Simulation summary

| formula | space group | case | functional | remark | result |
|---|---|---|---|---|---|
| gas-phase dissociation Rh(EtCp)(C2H4) → Rh(EtCp) + C2H4 | - | - | PBE0-D3(BJ)//ωB97X-D3(BJ) | not checked against measurements | bond dissociation energy at 0 K 1.95 eV |
| amorphous multicomponent oxide with In, Ga and Zn cations in a mole ratio of 1:1:2 | - | Zn atom (bonded to 4 O; 3.51 Å from the defect) at interstitial H (charge -1; as a hydroxyl; nearest metals Ga at 2.3 Å, Zn at 2.4 Å, Zn at 2.5 Å, Zn at 2.5 Å and In at 3.1 Å) | HSE06 on r2SCAN geometries | such values missed their lab check; a learned potential made the glass; it may ionize in a larger cell; metals trap two of the electrons, and in HSE06 such forms are almost never as stable as charge +1 | quadrupole coupling C_Q of ⁶⁷Zn 14.8 MHz |
| antipolar Pbca-Hf0.5Zr0.5O2 with 12.5% of the host cations replaced by yttrium and 3.12% of the oxygen sites left vacant to compensate | - | stress-free, Hf14Zr14Y4O62 SQS supercell, one configuration | r2SCAN+rVV10 | - | mean Bader charge of Y 2.25 e; mean Bader charge of Hf 2.72 e; mean Bader charge of Zr 2.68 e; mean Bader charge of O -1.36 e |
| Ga-substituted wurtzite AlN (33.3% cation-site substitution) | - | stress-free, single Al32Ga16N48 special quasirandom structure, lowest-barrier path found without constraints for polarization reversal in 48 formula units | DFT (PBEsol) | not checked against measurements | switching barrier 99.1 meV per formula unit |
| clean amorphous InGaZnO4 surface | - | etch step COF2(g) → COF (on 1 Ga and 1 O) + F (on 2 Zn) (COF2 breaking its C-F bond), A_cell = 1.16 nm² | r2SCAN+rVV10 | not checked against measurements; a higher saddle may lie on the way; one patch of a glass that a learned potential made; the path starts from an adduct; the saddle covers only a later part of the step | activation barrier (from the adsorbed state) 0.28 eV; transition-state energy (relative to the separated reactants) -1.20 eV; overall barrier (largest rise from any state to a later one) 0.28 eV |
| GaP | - | tungsten substitutional on gallium, N↑ − N↓ equivalent to 1 μB at q = 0 and 0 μB at q = -1 | HISS | - | mass-weighted displacement ΔQ between the charge states (0/-1) 0.93 amu^½ Å; largest displacement of an atom between the charge states (0/-1) 0.03 Å |
| gas-phase ion-pair formation e⁻ + InMe2(CH2tBu) → InMe(CH2tBu)⁺ + CH3⁻ + e⁻ | - | - | ωB97M-V//ωB97X-D3(BJ) | not checked against measurements | thermochemical threshold energy at 0 K 8.22 eV |
| dissociation of an isolated TiF2Cl2 molecule into TiFCl2 and F⁻ upon capture of a free electron | - | - | B2GP-PLYP-D3(BJ)//ωB97X-D3(BJ) | not checked against measurements | thermochemical threshold energy at 0 K 2.20 eV |
| gaseous RhHCp(OH) | - | - | ωB97X-D3(BJ) | - | dipole moment 3.45 D |
| α-Si3N4 | P31c | boron substitutional on silicon, at the 6c position, 4 × N at ⟨d⟩ = 1.73 Å | r2SCAN with HSE06 band edges + a polaron self-interaction correction | this method missed its lab check on levels | zero phonon line (electron capture at charge 0) 4.86 eV; relaxation energy (electron capture at charge 0) 0.77 eV; mean phonon energy (electron capture at charge 0) 94 meV; lower bound on the Huang Rhys factor (electron capture at charge 0) 8.1; classical barrier to nonradiative capture (electron capture at charge 0) 5.45 eV; emission width at 300 K (electron capture at charge 0) 0.65 eV |
| fluorinated monoclinic HfO2(-111), with 18.3 F per nm² | - | surface Hf atom (bonded to 5 F and O, and to O of the adsorbate; 0.8 Å below the adsorbate-free surface's top heavy atom) beside intact adsorbed acetylacetone (enol), coverage 0.76 per nm² | r2SCAN ΔSCF on r2SCAN+rVV10 geometries | its lab check passed, but had no case like this; the surface is metastable, as it has a lower form; a bond of the surface opens; less sure for a transition metal in a compound | core-level Hf 4f7/2 binding-energy shift (relative to the substrate's own line) 1.84 eV; initial-state part of the Hf 4f7/2 shift (relative to the substrate's own line) 1.44 eV; final-state (screening) part of the Hf 4f7/2 shift (relative to the substrate's own line) 0.40 eV |
| gas-phase dissociative ionization e⁻ + SiEt → Si + C2H5⁺ + 2 e⁻ | - | - | PBE0-D3(BJ)//ωB97X-D3(BJ) | not checked against measurements | thermochemical threshold energy at 0 K 10.93 eV |
| amorphous SiO2 surface with 4.1 OH groups per nm² | - | band of the symmetric C-H stretch of CH2 bonded to C and Si (mixed with the symmetric C-H stretch of CH2 bonded to two C; one mode per cell) at the reacting site after the step O-H* + Si(nPr)Cl3 → O-Si(nPr)Cl2* + HCl, 1.5 nm² per periodic cell | r2SCAN+rVV10 | one small patch, and a learned potential made the glass; the product may have lower forms | mean length of the stretching bonds 1.098 Å; Cartesian force constant between the bond's two atoms (along the bond) 28.9 eV/Å²; share of the named motion in the band 60 % |
| free-standing rock-salt (Fm-3m) MgO(100) slab with 8 cation layers | - | 2×2 supercell, 5 H2O adsorbed on each surface per 35 Å² cell | PBEsol on r2SCAN+rVV10 geometries | not checked against measurements; some molecules are loosely bound and turn easily; sensitive to the arrangement of H | magnitude of the difference between its faces' vacuum levels 0.00 eV |
| gaseous tetrakis(tert-butoxo)titanium (Ti(OtBu)4) | - | O atom (bonded to C and Ti; one of 4 alike), free molecule | r2SCAN ΔSCF on r2SCAN+rVV10 geometries | - | core-level O 1s binding energy (from the vacuum level, calibrated to one measured line) 536.16 eV; core-level O 1s binding-energy shift (relative to O bonded to 2 H in gaseous H2O) -3.74 eV; initial-state part of the O 1s shift (relative to O bonded to 2 H in gaseous H2O) -0.73 eV; final-state (screening) part of the O 1s shift (relative to O bonded to 2 H in gaseous H2O) -3.01 eV |
| Pd2Al3 | P-3m1 | Pd on Al's site paired with one Al vacancy | r2SCAN + transition-state theory with r2SCAN vibrations | this method missed its lab check on diffusion in compounds; its lowest form is 2 × Al vacancy plus Pd interstitial; a lower path may exist | log10 of the defect's own diffusion coefficient in cm²/s at 300 °C (along c) -12.3 |